With PET-OMat-S (machine-learned potential), we obtain for ZrPd4Al3 in R-3m a lowest zone-center optical phonon frequency (negative if imaginary) of 74.82 cm-1.